Simulation summary

Crystal & Space group & System & Method & Remark & Result \\
\hline
2H-MoSe2 & P63/mmc & interstitial Pd & HSE & this charge state isn't settled & shortest Pd–Se separation, defect charge +1 2.33 Å \\
alpha-arsenic(III) selenide & - & Pd dopant on an As site, on the 4e site with 3 Se neighbours at a mean 2.42 Å & r2SCAN+rVV10 & this charge state isn't settled & shortest Pd–Se separation, defect charge -1 2.47 Å; Pd dopant offset from the lattice site at q = -1 0.39 Å \\
orthorhombic antimony(III) selenide & Pnma, #62 & Pd dopant on a Sb site, on the 4c site with 5 Se neighbours at a mean 2.84 Å & DD-RSH-CAM & - & shortest Pd–Se separation, defect charge -3 2.42 Å; Pd dopant offset from the lattice site at q = -3 1.41 Å \\